Computed values

Formula, Space group, Case, Functional, Remark, Result
strontium aluminum niobate, "P4/mmm, #123", +0.8% isotropic strain within the (001) plane, LDA, -, ΔE vs. the undeformed cell 1.821 meV atom⁻¹; average in-plane stress (σ_xx + σ_yy)/2 (tensile > 0) 3.253 GPa
W2Se3Te, -, "sheet, +1.6% biaxial strain in its plane", Stillinger-Weber (force field), -, ΔE vs. the undeformed cell 7.041 meV atom⁻¹; avg. in-plane σ_2D (tension > 0) 2.107 N/m
wurtzite InN, P63mc, "+1.5% biaxial strain in the (0001) plane, other dimensions held", SevenNet-l3i5 (machine-learned potential), -, ΔE vs. the undeformed cell 6.500 meV atom⁻¹; average in-plane stress (σ_xx + σ_yy)/2 (tensile > 0) 4.179 GPa
BaSrTi2O6, Amm2, -1.5% biaxial strain in the (001) plane, PBE, -, ΔE vs. the undeformed cell 2.648 meV atom⁻¹; average in-plane stress (σ_xx + σ_yy)/2 (tensile > 0) -1.749 GPa
C14 Al2Hf, -, -1.6% isotropic strain within the (0001) plane, PET-MAD-S 1.6 (machine-learned potential), -, ΔE vs. the undeformed cell 7.444 meV atom⁻¹; average in-plane stress (σ_xx + σ_yy)/2 (tensile > 0) -4.519 GPa
diiodine pentoxide, "P21/c, #14", +1.5% isotropic strain within the (010) plane, r2SCAN, -, ΔE vs. the undeformed cell 1.091 meV atom⁻¹; average in-plane stress (σ_xx + σ_yy)/2 (tensile > 0) 0.739 GPa
ordered W0.5Mo0.5S2, "P-6m2, #187", -1.2% uniaxial deformation along [11-20], GFN1-xTB (tight binding), -, ΔE vs. the undeformed cell 1.353 meV atom⁻¹; σ_uniaxial (tensile > 0) -2.107 GPa
Ni4CoSi10, "I4/m, #87", -1% isotropic strain within the (001) plane, r2SCAN, doubtful, ΔE vs. the undeformed cell 1.887 meV atom⁻¹